Calculated properties

crystal; space group; case; theory; strain perpendicular to the (0001) plane [%]
WSSe; R3m, #160; +1.5% biaxial strain in the (0001) plane; r2SCAN+D3(BJ); -0.772